{"compound": "monoclinic La₂Mo₂C₃", "space_group": "C2/m, No. 12", "system": "+3% biaxial strain in the (100) plane", "method": "r2SCAN", "cell parameter a [Å]": 12.25, "cell parameter along the b axis [Å]": 3.586, "c-axis lattice parameter [Å]": 6.186, "mass per unit volume [g/cm^3]": 7.025, "mean NN distance [Å]": 2.229, "shortest La nearest-neighbour distance [Å]": 2.610}
{"compound": "cubic MnCoPtAl", "space_group": "F-43m, No. 216", "method": "TPSS", "net magnetization [μB per atom]": 1.25}
{"compound": "monoclinic ordered InP₀.₅As₀.₅", "space_group": "Pm, No. 6", "system": "+0.5% biaxial strain in the (100) plane", "method": "PET-OMAD-S (machine-learned potential)", "E_strain [meV/atom]": 0.461, "half-trace of the in-plane stress tensor (compression negative) [GPa]": 0.541}
{"compound": "CdSe", "space_group": "R-3m", "method": "M06-SX", "CBM effective mass [mₑ]": 0.12, "measured": "CdSe (P63mc): electron mass = 0.13 m_e (mean value)"}
{"compound": "Cr3Rh13", "space_group": "Amm2", "method": "r2SCAN", "remark": "doubtful", "net magnetization [μB per atom]": 0.28}
{"compound": "tetragonal CSe₂", "space_group": "P4₂/mnm, No. 136", "system": "at 2 GPa, started as P42/mnm", "method": "rVV10", "calculated electronic band gap [eV]": 1.33}
{"compound": "trigonal Ta₂NbGe₃C₆", "space_group": "P3m1, No. 156", "method": "MACE-MPA-0 (machine-learned potential)", "incompressibility [GPa]": 188}
{"compound": "monoclinic CrRu₂Rh₆", "space_group": "C2/m, No. 12", "system": "-1.2% biaxial strain in the (001) plane", "method": "r2SCAN", "largest Rh–ligand distance in the first coordination shell [Å]": 2.803, "out-of-plane strain normal to (001) [%]": 0.763}
{"compound": "cubic AgInVF₆", "space_group": "F-43m, No. 216", "method": "LDA+U", "density of states within about 0.2 eV of the Fermi energy [states/eV per atom]": 0.893, "electron spin polarization in an energy window around E_F [%]": 100, "maximum atom-resolved spin moment [μ_B]": 1.088}
{"compound": "orthorhombic HfTe₃Se", "space_group": "Ama2, No. 40", "method": "HSE06", "density of states within about 0.2 eV of the Fermi energy [states/eV per atom]": 0.087}
{"compound": "monoclinic ordered BeZn₀.₅Cd₂.₅S₄", "space_group": "C2, No. 5", "method": "SG4", "formation energy from the elements [eV per atom]": -0.67}
{"compound": "tetragonal LaCu₆As₂", "space_group": "P4/mmm, No. 123", "method": "AM05", "density of states within about 0.2 eV of the Fermi energy [states/eV per atom]": 0.375}
{"compound": "orthorhombic ordered Cd₀.₄Hg₀.₆S₀.₄Te₀.₆", "space_group": "Imm2, No. 44", "system": "at 6 GPa", "method": "r2SCAN", "cell parameter a [Å]": 4.029, "cell parameter along the b axis [Å]": 5.692, "c-axis lattice parameter [Å]": 20.41, "mass per unit volume [g/cm^3]": 9.038, "mean NN distance [Å]": 2.770}
{"compound": "HfCo7", "space_group": "P-6m2", "method": "HSE06", "remark": "doubtful: it relaxed to a cell whose proportions differ from the given one's by over 8%", "calculated electronic band gap [eV]": 0.00}
{"compound": "monoclinic Ta₂Nb₉", "space_group": "C2/m, No. 12", "method": "r2SCAN", "density of states within about 0.4 eV of the Fermi energy [states/eV per atom]": 1.366}
{"compound": "AgYPo2", "space_group": "Fd-3m", "method": "r²SCANh", "remark": "doubtful: it includes the strain energy of another functional's geometry", "relative energy E_rel (reference: R-3m ordering) [meV/atom]": 0.494}
{"compound": "monoclinic Pt₂CuAl", "space_group": "P2/m, No. 10", "method": "LAK", "density of states within about 0.2 eV of the Fermi energy [states/eV per atom]": 0.427, "⟨v_F⟩ [10⁵ m/s]": 5.368}
{"compound": "Rh7Ge", "space_group": "Pmm2", "method": "r2SCAN", "mean atomic volume [Å³/atom]": 13.8}
{"compound": "orthorhombic PbS", "space_group": "Cmcm, No. 63", "method": "mBEEF", "CBM effective mass [mₑ]": 0.25, "measured": "PbS (halite, Fm-3m): electron mass = 0.16 m_e (density-of-states)"}
{"compound": "orthorhombic Sc₂TaCo", "space_group": "Imm2, No. 44", "method": "r²SCAN+rVV10", "mean atomic volume [Å³/atom]": 18.0}
{"compound": "tetragonal Mg₂Sc₂Co", "space_group": "I4/mmm, No. 139", "method": "BEEF-vdW", "formation energy from the elements [eV per atom]": -0.20}
{"compound": "cubic Kr", "space_group": "Im-3m, No. 229", "method": "r²SCAN+rVV10", "total energy with respect to the face-centered cubic phase [meV/atom]": 7.67}
{"compound": "tetragonal LaNd₂SnO", "space_group": "P4/mmm, No. 123", "system": "-2% biaxial strain in the (001) plane", "method": "HSE06", "remark": "doubtful", "density of states within about 0.2 eV of the Fermi energy [states/eV per atom]": 0.683, "E_strain [meV/atom]": 9.136}
{"compound": "hexagonal GeHF₃", "space_group": "P6₃, No. 173", "system": "at 8 GPa", "method": "r²SCANh", "calculated minimum vertical band gap [eV]": 8.545}